Computed values

We ran PBE0 on HfCl4 (hafnium chloride) (P2/c) and found that its theoretical band gap is 5.98 eV.

When an ultrathin sheet of In6Se5S (Cm) (2-layer slab) is calculated with PBE+D3(BJ), the theoretical band gap is 1.09 eV.